First-principles data

| Formula | Symmetry | Case | Theory | Remark | Result |
|---|---|---|---|---|---|
| amorphous multicomponent oxide with In, Ga and Zn cations in a mole ratio of 2:1:2 | - | In atom (bonded to 5 O; to 6 O without the defect; 3.20 Å from the defect) at an O vacancy holding one H (charge -1; as H on metal; the missing O was bonded to 2 Ga and 1 Zn; nearest metals Zn at 1.7 Å, Ga at 1.8 Å, Ga at 2.6 Å, Zn at 2.9 Å and In at 3.2 Å) | HSE06 on r²SCAN geometries | such values missed their lab check, which had only other elements; a learned potential made the glass; it may ionize in a larger cell; metals trap two of the electrons, and in HSE06 such forms are almost never as stable as charge +1; includes a lasting rearrangement of the glass | C_Q(¹¹⁵In) 215 MHz |
| adsorbed P2 on Si-terminated CoSi₂(111) | - | - | r²SCAN+rVV10//rev-vdW-DF2 | the same calculation in rev-vdW-DF2 missed its lab check; some starts fell apart, so it may be short-lived | ΔEf [PH₃(g)/H₂(g) reference] -1.56 eV |
| wurtzite BeO | P6₃mc | substitutional boron impurity at the beryllium site, in its lowest form at each charge | hybrid DFT (HSE06) | not checked against measurements | lowest diagonal component of the elastic dipole tensor in its principal axes, for charge state +1 and a Fermi level at the valence band edge (positive if it swells the crystal) -5.4 eV; intermediate principal double-force moment of the defect (elastic dipole, positive = expansive), charge +1, Fermi level at the top of the valence band -5.4 eV; elastic dipole tensor, max. principal value (q = +1, EF at VBM, > 0 for expansion) 0.9 eV |
| gas-phase DEA pathway from BCl₃(NH₃) to Cl plus a BCl₂(NH₃)⁻ ion consisting of weakly bound subunits | - | - | PBE0-D3(BJ)//ωB97X-D3(BJ) | not checked against measurements | 0 K thermochemical limit for the reaction 4.63 eV |
| V-doped polar orthorhombic (Pca2_1) ZrO₂ with V on 12.5% of the cation sites and compensating vacancies on 3.12% of the cation sites | - | stress-free, one quasi-random Zr27V4O64 cell | DFT-LDA | not checked against measurements; uncertain, as one strain is very soft | Hill average of the bulk modulus, KH 179 GPa; G_VRH 77 GPa |
| (0001)-oriented α-Al₂O₃ with its surface hydroxylated to 15.3 bridging OH per nm² | - | surface Al atom (bonded to 5 O; 1.3 Å below the adsorbate-free surface's top heavy atom) beside the adsorbed product of the step OH* + MeSO3H → O3SMe* + H2O, coverage 0.73 per nm² | r²SCAN ΔSCF on r²SCAN+rVV10 geometries | its lab check passed, but had no case like this; the product may have lower forms | Al 2p3/2 core-level shift with respect to the substrate line 0.53 eV; Al 2p3/2 initial-state shift vs. the substrate line 0.34 eV; relaxation contribution to the Al 2p3/2 chemical shift with respect to the substrate peak 0.19 eV |
| GaN (wurtzite), B content 8.33% of cation sites | - | stress-free, one quasi-random Ga44B4N48 cell, uniform polarization reversal through the layered hexagonal structure | DFT-LDA | - | switched charge density along c divided by two (Ps) 140.8 μC/cm² |
| (100)-(2×1) Si₀.₅Ge₀.₅ with one F on each dimer atom | - | etch step (*Ge)2(*GeF)SiF + H(g) → (*Ge)2SiHF + *GeF• (H• breaking the Si-Ge dimer bond, from the Si side), at a site where one Si atom starts bonded to F at 1.59, Ge at 2.38, Ge at 2.39, Ge at 2.46 Å, 1.22 nm² cell | RPBE//r²SCAN+rVV10 | not checked against measurements; one random arrangement of the alloy | reaction energy relative to the separated reactants -1.51 eV |